formula; space group; system; theory; remark; d_min(N–O), q = +5 [Å]
ZrO2; P42/nmc; interstitial N; HSE06; this charge state isn't settled; 1.37